Computed values

- an adlayer of atomic N on Mo/N-terminated β-Mo2N(001), 1.08 nm² cell: rev-vdW-DF2 Φ(θ = 0.9 nm⁻²) 4.22 eV, mean Bader partial charge summed over each adsorbate, at 0.9 adsorbates per square nanometer -1.25 e, Φ(θ = 5.6 nm⁻²) 4.07 eV, mean Bader partial charge summed over each adsorbate, at 5.6 adsorbates per square nanometer -1.42 e, Φ(θ = 11.1 nm⁻²) 6.86 eV, mean Bader partial charge summed over each adsorbate, at 11.1 adsorbates per square nanometer -1.06 e